Na2Po (Fm-3m): calculated and measured properties

Density
- calculated, r2SCAN+rVV10: 4.15 g/cm³
- lab: 4.08 g/cm³ (fluorite type, calculated from lattice parameter)